Simulation summary

compound; space group; system; method; remark; isotropic hyperfine coupling constant of ¹⁷⁷Hf [MHz]; ¹⁷⁷Hf dipolar HFC A_dip (A∥ = A_iso + 2A_dip) [MHz]
ferroelectric orthorhombic HfO2; -; O vacancy defect adjacent to a La atom occupying a Hf lattice site, charge 0, spin 1/2, on the O site with 3 Hf at a mean 2.10 Å, about C1 symmetry, nucleus: Hf with 6 O at 2.04 to 2.20 Å, with the most spin; HSE06; "hardly checked against measurements for such a metal; the electron may be partly the host's own; the orbital term is left out, and may be large; the isotropic part lacks core polarization"; 164; 12.0
HfO4Zr; No. 7; Si atom occupying a Hf lattice site adjacent to a Ga atom occupying a Hf lattice site, polar orthorhombic phase, Hf and Zr in alternate (001) planes, charge 0, spin 1/2, about C1 symmetry, nucleus: Hf with 7 O at 2.10 to 2.27 Å, 3.61 Å from the atom with the most spin; PBEsol on HSE06 geometries; "a lower, rearranged state exists; the isotropic part lacks core polarization"; -9.27; 0.32